formula & method & remark & result \\
\hline
WN(10$\bar{1}$0) on top of PbSe(100) & r2SCAN+rVV10 & this method failed a lab check: work of separation & work of separation W$_{sep}$ 0.53 J/m^2 \\
TiSi on InGaAs2(001) & r2SCAN with HSE06 band edges & this method failed a lab check: a barrier's change between two contacts on one III–V crystal; this method failed a lab check: a barrier's change between two nitrides or other such compounds on Si or Ge & n-type barrier height -0.13 eV; p-type barrier height 0.65 eV \\
a-La$_{0.9}$Ga$_{0.1}$O$_{1.5}$ in contact with GaN & r2SCAN with hybrid band edges & a learned potential made the glass & ΔE$_v$ (GaN relative to La$_{0.9}$Ga$_{0.1}$O$_{1.5}$) 0.337 eV \\
a-Zr$_{0.9}$Ba$_{0.1}$O$_{1.9}$ in contact with 4H-SiC & r2SCAN with hybrid band edges & a learned potential made the glass & ΔE$_v$ (4H-SiC relative to Zr$_{0.9}$Ba$_{0.1}$O$_{1.9}$) 1.984 eV \\
Sn(100) on top of Ag$_2$SeO$_4$(011) & r2SCAN+rVV10 & this method failed a lab check: work of separation & work of separation W$_{sep}$ 0.86 J/m^2 \\
a-Zr$_{0.9}$Hf$_{0.1}$O$_2$ in contact with 3C-SiC & r2SCAN with hybrid band edges & a learned potential made the glass; this method failed its lab check & ΔE$_c$ (Zr$_{0.9}$Hf$_{0.1}$O$_2$ relative to 3C-SiC) 2.061 eV; ΔE$_v$ (3C-SiC relative to Zr$_{0.9}$Hf$_{0.1}$O$_2$) 1.294 eV \\
LaS(100) on top of hexagonal CdSe(10$\bar{1}$0) & r2SCAN+rVV10 & this method failed a lab check: work of separation & work of separation W$_{sep}$ 0.86 J/m^2 \\
I-42d AgGaS2(101) on I-42d MgSiAs2(101), fit 2 & r2SCAN+rVV10 with HSE06 band edges & this method missed its lab check & ΔE$_v$ (AgGaS$_2$ relative to MgSiAs$_2$) -0.35 eV; ΔE$_c$ (AgGaS$_2$ relative to MgSiAs$_2$) 0.16 eV \\
P63/mmc InGaO3(11-20) on F-43m AlAs(110) & r2SCAN+rVV10 & - & work of separation W$_{sep}$ 1.74 J/m^2; minimum distance across the interface d$_{min}$ 1.71 Å; interface dipole Δ -1.32 eV \\
Ru(0001)/ML WSe$_2$ contact & r2SCAN+rVV10 & - & W$_{ad}$ (unrelaxed) 1.289 J/m^2; monolayer–substrate separation 2.451 Å; work function Φ of the contact 5.078 eV; sheet-induced vacuum level shift -0.785 eV \\
Ge(110)/Ta$_2$Co interface & DFT (r2SCAN) & - & γ$_{int}$ 0.97 J/m^2 \\
VB(010) on top of Pt$_5$Se$_4$(001) & r2SCAN+rVV10 & - & work of separation W$_{sep}$ 2.92 J/m^2; minimum distance across the interface d$_{min}$ 2.32 Å; V$_{CPD}$ -1.55 eV \\
Fm-3m PbS(110) on Pca21 ZrO2(110) & r2SCAN+rVV10 with HSE06 band edges & - & ΔE$_v$ (PbS relative to ZrO$_2$) 2.87 eV \\
a-Ti$_{0.6}$P$_{0.4}$O$_{2.2}$ in contact with GaN & r2SCAN with hybrid band edges & a learned potential made the glass & ΔE$_v$ (GaN relative to Ti$_{0.6}$P$_{0.4}$O$_{2.2}$) 1.369 eV \\
Im-3m Fe(100) on I4/mmm Ba2ZnN2(001) & r2SCAN+rVV10 & this method failed a lab check: work of separation & work of separation W$_{sep}$ 1.52 J/m^2 \\
Cu(100)/ML arsenene contact & r2SCAN+rVV10 & - & W$_{ad}$ (unrelaxed) 1.290 J/m^2; monolayer–substrate separation 2.231 Å; work function Φ of the contact 4.676 eV; sheet-induced vacuum level shift -0.295 eV \\
SiSe$_2$(010) on top of CrSBr(001) & r2SCAN+rVV10 & - & work of separation W$_{sep}$ 0.15 J/m^2; minimum distance across the interface d$_{min}$ 3.66 Å; interface dipole Δ -0.02 eV \\
Ia-3 Lu2O3(110) on Cc Cu2SiS3(010) & r2SCAN+rVV10 & - & work of separation W$_{sep}$ 1.79 J/m^2; minimum distance across the interface d$_{min}$ 1.65 Å; interface dipole Δ -3.10 eV \\
Cu(110)/ML Sb$_2$Te$_3$ contact & r2SCAN+rVV10 with HSE06 band edges & the sheet didn't stay whole; this method failed a lab check: a barrier's change between two contacts, against spectra & n-type barrier height -0.291 eV; p-type barrier height 1.025 eV \\
monolayer PtTe2 on Mo(100) & r2SCAN+rVV10 with HSE06 band edges & the sheet didn't stay whole; this method failed a lab check: a barrier's change between two contacts, against spectra & n-type barrier height 1.189 eV; p-type barrier height -0.538 eV \\
crystalline Ir3Tc on amorphous ZrO2 with 7 O/nm² between them & DFT (r2SCAN) & a learned potential made the glass; this method failed its lab check & metal gate effective work function 5.644 eV \\
6H-SiC(000$\bar{1}$)/ZrIr$_3$ interface & r2SCAN with HSE06 band edges & this method failed its lab check & n-type barrier height 0.98 eV; p-type barrier height 1.93 eV \\
InSb/Hg0.0625Mg0.9375Te on InSb(110) & HSE06 + SOC & this method failed a lab check: barrier for electrons & ΔE$_c$ (Hg$_{0.0625}$Mg$_{0.9375}$Te relative to InSb) 1.219 eV \\
GaN(000$\bar{1}$)/ScGa$_2$ interface & r2SCAN with HSE06 band edges & this method failed its lab check & n-type barrier height 0.45 eV; p-type barrier height 2.70 eV \\